We ran r²SCAN on PaYAs$_{2}$ (P4/nmm) (remark: the magnetic order is undecided) and found that its total magnetic moment per atom is 0.00 μ_B/atom. When BeLa$_{2}$O$_{4}$ (Pnma) is calculated with HSE, the formation energy per atom is -3.22 eV/atom. We ran r²SCAN on W$_{31}$N$_{48}$ (Amm2) and found that its average volume per atom is 10.9 Å3/atom. We ran r2SCAN+rVV10 on HfLa$_{2}$ (I4/mmm) and found that its shear elastic modulus is 22 GPa and its Young's modulus is 56 GPa. When GaSi$_{4}$Te (R3m) is calculated with r2SCAN+D4, the mass density is 3.69 g/cm³ and the decomposition energy ΔE$_{d}$ (compound minus competing phases) is 24 meV/atom. When Cr$_{2}$NaO$_{4}$ (Fd$\bar{3}$m) is calculated with r²SCAN, the shear elastic modulus is 53 GPa and the Young's modulus is 142 GPa. When α-Mg$_{2}$GeO$_{4}$ is calculated with a search for surface states (r2SCAN), the calculated portion of the bandgap spanned by surface states is 0.17 eV, the calculated band gap narrowing due to occupied surface states is 0.09 eV and the calculated in-gap extent of unoccupied surface states below the bulk CBM is 0.07 eV. We ran r²SCAN on BiLu$_{2}$LiO$_{6}$ (P2$_{1}$/c) and found that its calculated band gap is 2.55 eV.